Calculated properties

formula & case & method & remark & adsorption energy before reaction (negative if bound) [eV] & reaction energy from the separated reactants to the separated products [eV] & final-state energy before desorption, relative to the separated reactants [eV] & ΔE_des of the gaseous product [eV] \\
\hline
α-quartz SiO₂(0001) with 9.7 geminal OH groups per nm² & etch step (*O)2Si(OH)2 + HCl(g) → (*O)2SiCl(OH) + H2O(g) (HCl replacing OH), surface area of 1.44 nm² per cell & r2SCAN+rVV10 & not checked against measurements & -0.31 & 0.48 & -0.06 & 0.54 \\